PBEsol on HSE06 geometries predicts that a Zr self-interstitial in m-ZrO2 (charge +3, spin 1/2, about C1 symmetry, nucleus: Zr with 7 O at 2.03 to 2.38 Å and 1 Zr at 2.57 Å, part of the defect and with the most spin) (remark: not checked against measurements) has a quadrupole coupling eQVzz/h of ⁹¹Zr of -70.0 MHz.
r²SCAN on HSE06 geometries gives an Al atom occupying a Zr lattice site in ordered Hf0.5Zr0.5O2 in #7 (polar orthorhombic phase, Hf and Zr in alternate (001) planes, charge 0, spin 1/2, about C1 symmetry, nucleus: Zr with 7 O at 2.04 to 2.29 Å, 3.68 Å from the atom with the most spin) (remark: a lower, rearranged state exists) a quadrupole coupling eQVzz/h of ⁹¹Zr of -19.3 MHz and a net spin on the atom (in its Voronoi cell) of -0.001 electrons.